DFT results

| compound | space group | case | method | remark | result | experiment |
|---|---|---|---|---|---|---|
| stannite Cu2HgSnSe4 | - | Mn_Cu center, substituted fraction x = 1/8 | HISS | doubtful: the moment doesn't fit the electron count, so bands are partly filled on this k-mesh | calculated maximum gap around the Fermi energy 0.665 eV; calculated occupied-unoccupied gap 0.000 eV; net spin magnetization integrated over the cell 4.999 μ_B; maximum local spin moment 4.590 μ_B | undoped Cu2HgSnSe4 (tetragonal, I-42m): band gap = 0.17 eV |
| In6Ga3BP4As6 | C2 | - | DFT-PBEsol | doubtful: it relaxed to a cell whose proportions differ from the given one's by over 8% | excess enthalpy over a mechanical mixture of Imm2 In3Ga2P2As3 and Imm2 In3B2P2As3 -3.531 meV/atom | - |
| KFeSSe | P2 | neutral Se vacancy, 32-atom cell | r2SCAN+rVV10 | - | net spin magnetization integrated over the cell 0.000 μ_B; maximum local spin moment 3.384 μ_B | - |
| BaPtSi3 | I4mm | - | r2SCAN+SOC | doubtful: it includes the strain energy of another functional's geometry | heat of formation -0.64 eV/atom | - |
| zinc-blende indium(III) nitride | - | - | HISS | - | calculated maximum gap around the Fermi energy 1.288 eV; calculated occupied-unoccupied gap 1.288 eV | band gap = 0.61 eV (zincblende, direct) |
| aluminum monotelluride (AlTe) | - | isolated sheet | HSE06@PBE | - | E_vac − E_VBM 5.40 eV | - |
| Ba4GeTeI2 | P2/m | N substituting for Ge, 1 in 4 | MACE-MPA-0 (machine-learned potential) | - | substitution energy E_sub 0.51 eV | - |
| CuAu-ordered CuInS2 | P-4m2 | Bi substituting for Cu, 1 in 8 | PET-OMat-S (machine-learned potential) | - | substitution energy E_sub 2.13 eV | - |
| Lu3NiGa2In2Ge | Amm2 | - | DFT-PBEsol | - | electronic DOS in a window of about ±0.4 eV centered on the Fermi energy 0.390 states/eV per atom; excess enthalpy over a mechanical mixture of P-62m Lu3NiGa2Ge3 and P-62m Lu3NiGa2In3 9.433 meV/atom | - |
| Cd2Zn5S6Te | R3m | neutral Cu interstitial, 42-atom cell | hybrid DFT (HSE06) | - | calculated maximum gap around the Fermi energy 1.300 eV; calculated occupied-unoccupied gap 0.000 eV | - |
| In5Ga3As4Sb4 | P1 | neutral As-on-Ga antisite (site 2 of 3), 32-atom cell | hybrid DFT (HSE06) | - | calculated occupied-unoccupied gap 0.000 eV | - |
| Pt4Cu5Al | P-1 | (100) facet, 8.4 Å slab | r2SCAN+SOC | doubtful: it includes the strain energy of another functional's geometry | specific surface energy 1.95 J m⁻² | - |
| Ag7Cu2 | C2/m | Ag_i^× center, 36-atom simulation cell | hybrid DFT (HSE06) | - | electronic DOS in a window of about ±0.4 eV centered on the Fermi energy 0.205 states/eV per atom | - |
| Ba2Zn4In3Sn | C222 | - | DFT-PBEsol | - | electronic DOS in a window of about ±0.4 eV centered on the Fermi energy 0.410 states/eV per atom | - |
| AgCr4AlS8 | F-43m | neutral Cr vacancy, 28-atom cell, from the pure elements | r2SCAN+rVV10 | not the ground state | formation energy E_f 4.78 eV | - |
| KGa3 | F222 | V_K^× center (16-fold site), supercell of 24 atoms, under potassium-rich conditions | PET-OMat-S+D3(BJ) (machine-learned potential) | - | formation energy E_f 1.00 eV | - |